formula & space group & system & functional & remark & E_form [eV] \\
\hline
BeCd₃S₂Te₂ & No. 160 & neutral Hᵢ defect, 32-atom simulation cell, with respect to the elemental phases & r²SCAN & doubtful & 2.0 \\
Mg₇Sb & No. 187 & neutral v_Mg defect (site 1 of 3), Mg-rich limit, 48-atom supercell & vdW-DF-cx & doubtful: it includes the strain energy of another functional's geometry & 0.9 \\
Pd3AuSn2Sb6 & R-3 & neutral Pd interstitial, 24-atom cell, from the pure elements & optB86b-vdW & doubtful: it includes the strain energy of another functional's geometry & 0.4 \\
Cs₂BrClF₂ & No. 107 & neutral v_Cl defect, 30-atom simulation cell, with respect to the elemental phases & HSE06 & - & 1.2 \\
In₇GaSe₄S₄ & No. 1 & neutral v_In defect (site 2 of 7), 32-atom simulation cell, with respect to the elemental phases & LDA & doubtful: it includes the strain energy of another functional's geometry & 2.6 \\
Y₂HfN₃ & No. 164 & neutral Cᵢ defect, 24-atom simulation cell, with respect to the elemental phases & MACE-MPA-0 (machine-learned potential) & - & 3.8 \\
SrIn₂N₂ & No. 194 & neutral v_In defect, 40-atom simulation cell, with respect to the elemental phases & PBEsol & - & 4.3 \\
Si11C & P-4m2 & neutral C interstitial, 48-atom cell, Si-rich & r²SCAN & - & 1.7 \\
Cu₃BiO₄ & No. 223 & neutral v_Bi defect, 32-atom simulation cell, with respect to the elemental phases & r²SCAN+SOC & doubtful: it includes the strain energy of another functional's geometry & 1.6 \\
Sr₃ScIn₁₂ & No. 123 & neutral Srᵢ defect, 32-atom simulation cell, with respect to the elemental phases & PET-OMat-S (machine-learned potential) & - & 0.4 \\
GaAlS₃ & - & neutral v_S defect (next to 3 Al and 1 Ga) in a sheet, 20-atom simulation cell, with respect to the elemental phases & r²SCAN & - & 2.8 \\
SrCa2ZnN & P4/mmm & neutral N interstitial, 30-atom cell, from the pure elements & MACE-MPA-0 (machine-learned potential) & - & -1.2 \\
Sn₂Ge₄SeTe₅ & No. 1 & neutral v_Sn defect (next to 1 Se and 5 Te), 24-atom simulation cell, with respect to the elemental phases & LDA & - & 0.7 \\
Zr7C2N5 & P-1 & neutral N vacancy (site 1 of 3), 28-atom cell, from the pure elements & optB88-vdW & doubtful: it includes the strain energy of another functional's geometry & 4.0 \\
TiPd₉Al₂ & No. 123 & neutral v_Pd defect (site 2 of 4), 48-atom simulation cell, with respect to the elemental phases & PET-OMAD-S (machine-learned potential) & - & 1.5 \\
TiTaNb₂N₄ & No. 99 & neutral v_N defect (next to 1 Nb, 1 Ta and 4 Ti), 32-atom simulation cell, with respect to the elemental phases & PBEsol & - & 2.6 \\